DFT results

excess sulfur atom in a-Ta36Si14N50, in one cell, at the most stable site, with nearby atoms Si 2.13, Ta 2.48, Ta 2.64, Ta 2.67 Å away | r2SCAN (remark: a most stable site has a host atom moved to another place, and a lower one may have been missed; a learned potential made the glass) | vibrational frequency ν_min of S (lowest of 3 modes, fixed host) 229 cm-1 | frequency of the second-lowest of the three sulfur vibrational modes with the host held fixed 351 cm-1 | highest of the three normal-mode frequencies of sulfur in a rigid host 390 cm-1